DFT results

Ti3CuZn12 [P4/mmm] was studied in DFT-r2SCAN, where its C11 equals 182 GPa, its C12 equals 67.9 GPa, its C13 equals 88.7 GPa, its C33 equals 159 GPa, its C44 equals 82.1 GPa and its C66 equals 65.6 GPa. NaZr2VF11 [C2/m] was studied in r2SCAN+U, where its C11 equals 139 GPa, its C12 equals 12.9 GPa, its C13 equals 58.4 GPa, its C22 equals 130 GPa, its C23 equals 45.0 GPa and its C33 equals 151 GPa. Within DFT-r2SCAN, molybdenum mononitride [P6₃/mmc, #194] is found to have a C11 of 637 GPa, a C12 of 219 GPa, a C13 of 220 GPa, a C33 of 776 GPa and a C44 of 229 GPa. C₅H₄MgN₂O₅ [P2₁, #4] was studied in r2SCAN+rVV10, where its C11 equals 111 GPa, its C12 equals 32.2 GPa, its C13 equals 23.1 GPa, its C22 equals 48.7 GPa, its C23 equals 33.4 GPa and its C33 equals 39.8 GPa. Na₂In₂B₂P₄O₁₆(OH)₂ [P2₁/c, #14] was studied in DFT-r2SCAN, where its C46 equals -0.4 GPa. dysprosium nickel borocarbide [I4/mmm, #139] was studied in DFT-r2SCAN, where its C11 equals 306 GPa, its C12 equals 150 GPa, its C13 equals 146 GPa, its C33 equals 280 GPa, its C44 equals 65.9 GPa and its C66 equals 142 GPa. Within r2SCAN+U, Ba₂CoReO₆ [Fm3̄m, #225] is found to have a C11 of 195 GPa, a C12 of 114 GPa and a C44 of 85.2 GPa. Cu₂HfTe₃ [C2/m, #12] was studied in DFT-r2SCAN, where its C11 equals 91.1 GPa, its C12 equals 25.5 GPa, its C13 equals 23.5 GPa, its C22 equals 98.7 GPa, its C23 equals 29.8 GPa and its C33 equals 79.0 GPa. ScZrRh₂ [P4/mmm, #123] was studied in DFT-r2SCAN, where its C11 equals 228 GPa, its C12 equals 121 GPa, its C13 equals 137 GPa, its C33 equals 210 GPa, its C44 equals 51.0 GPa and its C66 equals 1.9 GPa. Within DFT-r2SCAN, Ba₂EuNbO₆ [C2/c, #15] is found to have a C46 of -5.5 GPa. Cu₃AsSeS₃ [Cm, #8] was studied in DFT-r2SCAN, where its C11 equals 133 GPa, its C12 equals 38.3 GPa, its C13 equals 65.2 GPa, its C22 equals 126 GPa, its C23 equals 63.7 GPa and its C33 equals 105 GPa. B2 TiRu was studied in DFT-r2SCAN, where its C11 equals 455 GPa, its C12 equals 119 GPa and its C44 equals 93.5 GPa. Within r2SCAN+U, CaZnMn₃Si₅O₁₅ [P1̄, #2] is found to have a C44 of 60.3 GPa, a C55 of 50.1 GPa, a C66 of 44.0 GPa, a C14 of -1.7 GPa, a C15 of 1.1 GPa and a C16 of 4.9 GPa. Within DFT-r2SCAN, Ba₈Ag₂In [C2/m, #12] (remark: elastically unstable) is found to have a C44 of 6.4 GPa, a C55 of 9.5 GPa, a C66 of -6.4 GPa, a C15 of 0.3 GPa, a C25 of 0.3 GPa and a C35 of 1.0 GPa. Ir2CuB [Cmcm] was studied in DFT-r2SCAN, where its C11 equals 409 GPa, its C12 equals 234 GPa, its C13 equals 181 GPa, its C22 equals 278 GPa, its C23 equals 204 GPa and its C33 equals 518 GPa. Ru₂Zn₃Sn₂ [Pnma, #62] was studied in DFT-r2SCAN, where its C44 equals 80.3 GPa, its C55 equals 65.2 GPa and its C66 equals 60.2 GPa. Y₃Pd₂Sn₄ [C2/m, #12] was studied in DFT-r2SCAN, where its C46 equals -3.5 GPa. VBSe₃ [R3̄, #148] was studied in r2SCAN+rVV10, where its C11 equals 142 GPa, its C12 equals 38.6 GPa, its C13 equals 23.6 GPa, its C33 equals 45.8 GPa, its C44 equals 12.7 GPa and its C14 equals -0.1 GPa. Within DFT-r2SCAN, SrMgSn [P4/nmm] is found to have a C11 of 83.1 GPa, a C12 of 11.8 GPa, a C13 of 23.8 GPa, a C33 of 63.5 GPa, a C44 of 28.3 GPa and a C66 of 30.4 GPa. Within r2SCAN+rVV10, BaMgRuP [P4/nmm, #129] (remark: elastically unstable) is found to have a C11 of 107 GPa, a C12 of 52.5 GPa, a C13 of 18.5 GPa, a C33 of 70.5 GPa, a C44 of -4.3 GPa and a C66 of 69.0 GPa. Within DFT-r2SCAN, Ta2GaB [P63/mmc] is found to have a C11 of 335 GPa, a C12 of 110 GPa, a C13 of 127 GPa, a C33 of 290 GPa and a C44 of 150 GPa. C₁₄H₂₄F₄N₄Ti [P1̄, #2] was studied in r2SCAN+rVV10, where its C24 equals 4.7 GPa, its C25 equals 2.3 GPa, its C26 equals -1.8 GPa, its C34 equals 0.9 GPa, its C35 equals -1.0 GPa and its C36 equals 2.9 GPa. Au₂AsP₂ [C2/m, #12] was studied in DFT-r2SCAN, where its C11 equals 203 GPa, its C12 equals 51.8 GPa, its C13 equals 59.5 GPa, its C22 equals 146 GPa, its C23 equals 77.7 GPa and its C33 equals 105 GPa. Within DFT-r2SCAN, La₂Ru₄IrB₄ [Fmmm, #69] is found to have a C44 of 70.0 GPa, a C55 of 87.9 GPa and a C66 of 78.1 GPa.